Calculated properties

| Compound | Space group | System | Theory | Remark | Formation energy [eV/atom] |
|---|---|---|---|---|---|
| monoclinic Na2Zn2S3 | P21/c, no. 14 | - | GGA-PBEsol | - | -0.90 |
| monoclinic Pd2TeS3 | Pc, no. 7 | - | r2SCAN meta-GGA | doubtful: it includes the strain energy of another functional's geometry | -0.29 |
| rhombohedral InGaO3 | R3, no. 146 | - | MACE-MPA-0+D3(BJ) (machine-learned potential) | - | -1.84 |
| orthorhombic Cs2Pb2Cl3IBr2 | Pmm2, no. 25 | - | GGA-PBEsol | - | -1.43 |
| TiTa2Si6 | C222 | - | MACE-MPA-0 (machine-learned potential) | - | -0.51 |
| MoSeTe | P63mc | sheet, 1 layer | r2SCAN+rVV10 | doubtful: it includes the strain energy of another functional's geometry | -0.42 |
| trigonal Sn4Se7S | P3m1, no. 156 | - | PET-OMAD-S+D3(BJ) (machine-learned potential) | doubtful: it relaxed to a cell whose proportions differ from the given one's by over 8% | -0.40 |
| tetragonal BaCuNiAs2 | I-4m2, no. 119 | - | AM05 | doubtful: it includes the strain energy of another functional's geometry | -0.56 |
| orthorhombic Zr2NiZnGe2 | Immm, no. 71 | - | SevenNet-l3i5 (machine-learned potential) | - | -0.68 |
| Cd5SeTe4 | R3m | - | GGA-PBEsol | doubtful: it includes the strain energy of another functional's geometry | -0.38 |
| monoclinic In2Ga2P2SbAs | Pm, no. 6 | - | r2SCAN+D3(BJ) | doubtful: it includes the strain energy of another functional's geometry | -0.34 |
| monoclinic Sc2AlInO6 | Cm, no. 8 | - | TPSS | doubtful: it includes the strain energy of another functional's geometry | -2.86 |
| ZrGeSi4N8 | Pm | - | GGA-PBEsol | doubtful: it includes the strain energy of another functional's geometry | -0.96 |
| SnPtSe4 | - | two-dimensional (2D) nanosheet | DFT-LDA | doubtful: it includes the strain energy of another functional's geometry | -0.31 |
| rhombohedral InGaSeTe | R3m, no. 160 | two-dimensional (2D) nanosheet, 1L nanosheet | r2SCAN+D3(BJ) | doubtful: it includes the strain energy of another functional's geometry | -0.42 |
| orthorhombic LiBC5 | Amm2, no. 38 | - | BLYP | doubtful: it includes the strain energy of another functional's geometry | -0.41 |